## CsRbZnI4 (space group No. 11)
r2SCAN+rVV10 results
d_NN(Zn–I): 2.59 Å
d_NN(Rb–I): 3.63 Å
d_NN(Cs–I): 3.82 Å

## ordered Y2Se0.25S0.75 (space group No. 166)
r2SCAN+rVV10 results
B_0: 64 GPa

## SrIn2Sn3 (space group C2/c)
r2SCAN meta-GGA results
In 5s PDOS per atom integrated over occupied states: 1.4
normalized first moment of the occupied In 5s projected density of states about E_F: -4.95 eV
In 5p PDOS per atom integrated over occupied states: 1.9
normalized first moment of the occupied In 5p projected density of states about E_F: -3.15 eV
Sn 5s PDOS per atom integrated over occupied states: 1.6
normalized first moment of the occupied Sn 5s projected density of states about E_F: -6.88 eV

## copper(I) selenide (Cu2Se) (space group No. 90)
r2SCAN meta-GGA results
average Bader volume of Cu: 14.8 Å3
average Bader volume of Se: 27.4 Å3

## Ni2PtTe6 (space group No. 12)
r2SCAN+rVV10 results
heat of formation: -0.30 eV/atom

## LuUO4 (space group R-3m)
r2SCAN+U results
heat of formation: -3.74 eV/atom

## Ni2AuZn3 (space group P4/mmm)
r2SCAN meta-GGA results
cell volume per atom: 13.0 Å^3/atom

## PuAmO3 (space group No. 62)
r2SCAN+U results
cell volume per atom: 15.6 Å^3/atom

## NiSn (space group No. 191)
r2SCAN meta-GGA results
calculated band gap E_g: 0.00 eV

## Sc2Pd8Te (space group No. 123)
r2SCAN meta-GGA results
real part of the dielectric function at 633 nm: 6.2
imaginary permittivity ε″ at 633 nm: 30

## Na3Y(PO4)2 (space group No. 12)
r2SCAN shifted to the HSE06 gap results
long-wavelength index of refraction: 1.60
high-frequency dielectric constant ε_∞: 2.56
n at 589 nm: 1.61
static electronic birefringence: 0.020
589 nm birefringence: 0.021
Abbe coefficient: 69

## Y5AgSe4 (space group No. 12)
r2SCAN meta-GGA results
cell volume per atom: 24.5 Å^3/atom